First-principles data

compound & space group & case & theory & remark & result \\
\hline
Fe₂Ni & Immm, orthorhombic & +1% equibiaxial strain in (010) & MACE-MPA-0 (machine-learned potential) & - & E_strain 0.710 meV/atom; direction-averaged in-plane stress σip (positive for tension) 0.891 GPa \\
Mg2AlSi2 & Immm & - & WC & - & density of states within about 0.2 eV of the Fermi energy 0.349 states/eV per atom \\
Lu2CCl2 & R-3m & -1% uniaxial strain along [1-100] & rev-vdW-DF2 & - & directionally averaged hole effective mass (harmonic mean) 0.963 m₀; E_strain 1.027 meV/atom; uniaxial tensile stress (negative in compression) -1.506 GPa \\
NbSn₃S₅Se₃ & Cm, monoclinic & at 2 GPa & r²SCAN & - & average volume per atom 23.7 Å³ per atom \\
iodotrifluoromethane & Cmc2₁, orthorhombic & +1.5% equibiaxial strain in (010) & HSE06+D3 & - & average volume per atom 22.0 Å³ per atom \\
HfS₂Br₂ & C2/m, monoclinic & - & HSE06+D3 & - & density ρ 5.009 g/cm³; avg. NN distance rNN 2.404 Å; lattice constant a 6.694 Å; lattice constant b 11.95 Å; c-axis length 7.141 Å; angle β between the conventional lattice vectors a and c 110.9 ° \\
Ti2VNi3 & R-3m & +2% uniaxial strain along [1-100] & vdW-DF2 & - & density of states within about 0.2 eV of the Fermi energy 1.435 states/eV per atom \\
C₁₀H₂Cl₂O₂S₂ & C2/c, monoclinic & - & rVV10 & - & average volume per atom 13.8 Å³ per atom \\
Li₂BaSiSe₄ & I4̄2m, tetragonal & - & r²SCAN & - & heat of formation -1.43 eV/atom \\
NaLaTl₂I₆ & R3, rhombohedral & - & GGA-PBEsol & - & density ρ 5.080 g/cm³; avg. NN distance rNN 3.203 Å; lattice constant a 8.401 Å; c-axis length 21.37 Å; mean distance d_avg of the 6 nearest atoms from the Tl site 3.445 Å \\
Pd5AuCd2 & I4/mmm & - & GGA-PBEsol & - & density of states within about 0.2 eV of the Fermi energy 0.672 states/eV per atom \\
Ca₅Mg₄Al & P4/mmm, tetragonal & - & rev-vdW-DF2 & - & calculated band-gap energy 0.00 eV \\
Ga₃Al₃N₄P₂ & P3m1, trigonal & - & BEEF-vdW & doubtful: it includes the strain energy of another functional's geometry & heat of formation -0.56 eV/atom \\
CoTaMo₄ & Cmmm, orthorhombic & - & AM05 & doubtful: it includes the strain energy of another functional's geometry & heat of formation 0.12 eV/atom \\
HfSiCSn & Pmm2, orthorhombic & - & r²SCAN & - & calculated band-gap energy 0.00 eV \\
SnSi₅N₈ & Pm, monoclinic & - & evGW@r2SCAN & - & calculated band-gap energy 5.46 eV \\
Cs₂NiTeO₆ & P3̄m1, trigonal & at 12 GPa & HSE & - & lattice constant a 5.897 Å; c-axis length 4.925 Å; density ρ 6.137 g/cm³; avg. NN distance rNN 2.092 Å; minimum first-shell coordination distance d_min of Ni 1.870 Å; maximum distance from Ni to its first-shell neighbors 1.870 Å \\
Cu3Au-type Ni₃Sn & - & +1% equibiaxial strain in (001) & GGA-PBEsol & doubtful: the average over energy may be far from the value at the Fermi level itself, and can even change the other way & density of states within about 0.2 eV of the Fermi energy 0.700 states/eV per atom \\
ScZr₄In & Cmmm, orthorhombic & - & r2SCAN+SOC & - & heat of formation -0.20 eV/atom \\
MgPt2 & Pnma & - & PET-OMat-S (machine-learned potential) & - & lowest q = 0 optical phonon frequency ν_opt (minus sign if imaginary) 58.28 cm-1 \\
Sc₂TaC₂ & C2/c, monoclinic & - & r²SCAN & - & minimum first-shell coordination distance d_min of C 2.081 Å; maximum distance from C to its first-shell neighbors 2.361 Å \\
LaNi₂Ga & P6₃/mmc, hexagonal & - & HSE & - & heat of formation -0.53 eV/atom \\
Mg₃IrAu₂ & P4/mmm, tetragonal & - & HSE & - & density of states within about 0.2 eV of the Fermi energy 0.209 states/eV per atom \\
LaCu₂O₄ & I4₁/a, tetragonal & - & HSE & - & calculated band-gap energy 0.00 eV \\
NiAuCu₃In & P6̄m2, hexagonal & - & GGA-PBEsol & - & average volume per atom 13.7 Å³ per atom \\
In2AlGaS4 & P1 & - & AM05 & - & conduction-band effective mass 0.22 m₀ \\
YbNiIn2 & Cmcm & -3% uniaxial strain along [010] & GGA-PBEsol & - & density of states within about 0.2 eV of the Fermi energy 2.048 states/eV per atom; E_strain 4.392 meV/atom; uniaxial tensile stress (negative in compression) -2.585 GPa \\
MgZn₃Se₃Te & Imm2, orthorhombic & - & PET-OMAD-S (machine-learned potential) & - & lowest q = 0 optical phonon frequency ν_opt (minus sign if imaginary) 40.89 cm-1 \\
Zn₂SnGeW₂O₁₂ & P3̄, trigonal & - & HSE & - & calculated minimum direct band gap 3.946 eV \\
Ba₂MgF₆ & I4/mmm, tetragonal & +0.75% shear deformation between [001] and [100] & r²SCAN & - & E_strain 0.099 meV/atom; shear stress 0.311 GPa \\
CaCu₄In & F4̄3m, cubic & at 6 GPa & MS1 & doubtful: the differences between the cells may be largely numerical noise or rounding & density of states within about 0.2 eV of the Fermi energy 0.449 states/eV per atom \\
RhPdAs & P-62m & -2% uniaxial strain along [0001] & r2SCAN-L & - & calculated band-gap energy 0.00 eV \\